First-principles data

Formula & Symmetry & Theory & Lowest optical-branch frequency at the BZ center (negative for an imaginary mode) [1/cm] \\
\hline
Sc2TaCo2 & Cmmm & GGA-PBEsol & 49.43 \\